r2SCAN gives tetragonal LaLuIr4P4 [P4mm] a ρ of 12.23 g/cm3, an energy of cohesion of 6.10 eV/atom and a Fermi-level density of states of 0.35 per eV per atom. r2SCAN+rVV10 predicts that cubic RbAgPdF6 [F-43m] has an atomic volume of 16.6 A^3/atom. r2SCAN predicts that hexagonal Gd2CuP2 [P63/mmc] has a ρ of 7.32 g/cm3, an energy relative to competing phases of 32 meV per atom, an energy of cohesion of 5.14 eV/atom and a Fermi-level density of states of 0.29 per eV per atom. r2SCAN+U predicts that Cs2CoCl6 [Fm-3m] has an atomic volume of 29.9 A^3/atom. r2SCAN gives tetragonal AgYF4 [I4/mcm] a magnetic moment per atom of 0.00 μB/atom. r2SCAN linear response, Monte Carlo predicts that orthorhombic KFePdF6 [Pmma] has a T_N (linear response) of 622 K. r2SCAN gives YbTaON2 [Pnma] (remark: the magnetic order is undecided) a magnetic moment per atom of 0.00 μB/atom. r2SCAN+rVV10 predicts that cubic Rb2SiBr6 [Fm-3m] has a magnetic moment per atom of 0.00 μB/atom.